HSE06 on r²SCAN geometries run on a-InGaZnO4 at a low density of 5.53 g/cm³, O atom (bonded to 2 Ga and 1 Zn; 3.09 Å from the defect) at an O vacancy holding one H (charge -1; as H on metal; the missing O was bonded to 1 In, 1 Ga and 2 Zn; nearest metals Ga at 1.9 Å, Zn at 2.0 Å, In at 2.2 Å, Zn at 2.7 Å and Ga at 3.5 Å) (remark: such values missed their lab check; a learned potential made the glass; it may ionize in a larger cell; metals trap two of the electrons, and in HSE06 such forms are almost never as stable as charge +1) finished: quadrupole coupling C_Q of ¹⁷O = 5.26 MHz